{"formula": "Hf1 Li4 Sc5", "sg": "P4/mmm", "case": "in the unit cell of Sc5HfCu4", "xc": "r2SCAN meta-GGA", "mean distance to the nearest neighbour [Å]": 2.852, "mean distance from the Li site to its 8 nearest neighbours [Å]": 2.834}
{"formula": "Fe6GaTl", "sg": "P4/mmm", "xc": "BEEF-vdW", "theoretical band gap [eV]": 0.00}
{"formula": "Ga2 S2 Te1", "sg": "I41md", "xc": "DSH", "theoretical smallest direct gap [eV]": 3.622}
{"formula": "Al10 Mo1 Nb2 Pt2 W1", "sg": "Fmm2", "case": "P = 5 GPa", "xc": "PET-OMat-S (machine-learned potential)", "volume [Å³ per atom]": 15.1}
{"formula": "O8 P2 Rb1 Ta1", "sg": "C2/m", "xc": "AM05", "theoretical smallest direct gap [eV]": 3.523}
{"formula": "Cr1 Na2 Sc1 Se4", "sg": "P2/m", "case": "up-up-down spin configuration", "xc": "r2SCAN meta-GGA", "largest spin moment on one atom [μB]": 3.136, "energy relative to the parallel start [meV per Cr atom]": 11.88}
{"formula": "Li2CdSiS2Se2", "sg": "Pc", "xc": "SevenNet-l3i5 (machine-learned potential)", "shear modulus (Hill average) [GPa]": 15.01, "Young's modulus (Hill average) [GPa]": 39.56, "highest zone-centre vibration of the computed cell [cm⁻¹]": 499.6, "energy relative to the Fmm2 order [meV/atom]": -3.998, "Poisson's ratio (Hill average)": 0.318, "longitudinal speed of sound in a polycrystal [km/s]": 4.054}
{"formula": "Ca1 Ga1 N1 O1", "sg": "Pca21", "xc": "mBJ", "theoretical band gap [eV]": 3.72}